Calculated properties

Q: What does r2SCAN+rVV10 give for Fm-3m Co2MnSi(110) on Pnma YScO3(100)?
A: The shortest distance across is 1.90 Å and the interface dipole is 1.21 eV.

Q: What does r2SCAN+rVV10 give for the cubic AuZn(110)/orthorhombic YF3(010) interface?
A: The shortest distance across is 2.31 Å and the interface dipole is 0.802 eV.

Task: estimate the r2SCAN+rVV10 result for the orthorhombic CaCl2(110)/tetragonal BaTiO3(210) interface.
Answer: shortest distance across 2.14 Å

Task: estimate the r2SCAN+rVV10 result for the hexagonal MgTe(11-20)/tetragonal Si3Ge(110) [diamond structure (100)] interface.
Answer: shortest distance across 2.58 Å and interface dipole 0.524 eV

Task: estimate the r2SCAN+rVV10 result for Fm-3m TiN(100) on Amm2 La4O4Se3(100).
Answer: shortest distance across 1.93 Å and interface dipole -0.587 eV

Task: estimate the r2SCAN+rVV10 result for the hexagonal Ti(10-10)/cubic SiC2N4(100) interface, lattice match 2.
Answer: shortest distance across 1.94 Å and interface dipole -0.531 eV

Task: estimate the r2SCAN+rVV10 result for the hexagonal Co(10-10)/cubic CaS(100) interface.
Answer: shortest distance across 2.30 Å and interface dipole 2.04 eV

Task: estimate the r2SCAN+rVV10 result for C2/m Ni3Sn4(001) on I4/mmm Sr2TiO4(001).
Answer: shortest distance across 2.14 Å and interface dipole 2.74 eV

Task: estimate the r2SCAN+rVV10 result for I4/mcm Ta2Si(101) on R-3m Bi2Te3(0001).
Answer: shortest distance across 2.74 Å and interface dipole -0.785 eV

Q: What does r2SCAN+rVV10 give for Pnma IrSi(011) on P42/mnm SnO2(101)?
A: The shortest distance across is 1.66 Å and the interface dipole is -0.978 eV.

Q: What does r2SCAN+rVV10 give for Fd-3m ZnCr2O4(100) on F-43m GaAs(100)?
A: The shortest distance across is 1.92 Å.

Task: estimate the r2SCAN+rVV10 result for the cubic ScPd3(110)/trigonal SrMg2As2(0001) interface.
Answer: shortest distance across 2.50 Å and interface dipole 1.06 eV